DFT results

formula; space group; case; theory; remark; result; measured
Zr4CdAg; P4/mmm, #123; -; HSE06 hybrid DFT; -; volume 22 Å^3/atom; -
V6IrCo; Pm-3, #200; -; r2SCAN meta-GGA; -; N(E) within ~0.2 eV of EF 0.661 states/eV per atom; -
BaAlGaO4; P1, #1; -; DFT (PBEsol); -; electron effective mass m* 0.40 m0; -
ScGe2; Cmcm, #63; +2.4% uniaxial strain along [001]; r2SCAN meta-GGA; -; minimum optical phonon frequency ω_min at the Γ point (imaginary modes negative) 83.04 cm-1; -
CsBiSTe; R3m; -; GAM; -; volume 38 Å^3/atom; -
Pt2CoNiCu2Al4; Cm; -; PET-OMat-S (machine-learned potential); -; "Voigt–Reuss–Hill shear modulus 50.35 GPa; E_VRH 135.1 GPa; highest Γ-point phonon frequency of the simulation cell 382.9 cm-1; ΔH_mix relative to PtNiCuAl2 (P3m1) and PtCoCuAl2 (P3m1) 0.185 meV per atom; Poisson's ratio νH in the Hill approximation 0.342; aggregate compressional wave velocity VP 4.986 km s⁻¹"; -
Sr3Ga2O6; I4/mmm, #139; -; HISS; -; calculated band gap 3.8 eV; -
MnPt2Ga; P4/mmm, #123; -; BLYP; not the ground state; "N(E) within ~0.2 eV of EF 0.326 states/eV per atom; mean carrier speed at the Fermi energy 4.049 10⁵ m/s; spin polarisation in the vicinity of the Fermi level -72.44 %; largest on-site spin moment 3.660 μ_B"; -
LaPtAsO6; P312; -; r2SCAN meta-GGA; -; volume 13 Å^3/atom; -
BaAcGaO4; I4mm, #107; -; r2SCAN meta-GGA; -; calculated band gap 3.5 eV; -
Hf2InO; R3m, #160; -; r2SCAN+rVV10; -; volume 16 Å^3/atom; -
LaPt4Al3; R-3m, #166; -; DFT (PBEsol); -; minimum optical phonon frequency ω_min at the Γ point (imaginary modes negative) 67.09 cm-1; -
CuAlS2; P63/mmc; -; r2SCANh; -; calculated band gap 2.4 eV; CuAlS2 (chalcopyrite, I-42d): band gap = 3.5 eV (direct)
MgZn2In2Se6; P1; +1% biaxial strain in the (100) plane; HSE06 hybrid DFT; -; "calculated smallest valence-to-conduction band gap at the same k-point 1.930 eV; energy difference ΔE with respect to the unstrained lattice 1.137 meV per atom; mean in-plane stress σ∥ (positive = tensile) 0.669 GPa"; -
BaAu3Ge; I4mm, #107; -; optB86b-vdW; doubtful: it includes the strain energy of another functional's geometry; enthalpy of formation -0.5 eV per atom; -
Gd3RbNa2S6; C2/m, #12; -; r2SCAN meta-GGA; -; minimum optical phonon frequency ω_min at the Γ point (imaginary modes negative) 75.30 cm-1; -